Compound & Space group & Theory & Static permittivity, as AMSET was given it & Polar phonon's effective energy [meV] \\
\hline
orthorhombic Se3 Sn2 & Pnma & phonons at Γ and the response to a field (r²SCAN+rVV10) & 21.9 & 18 \\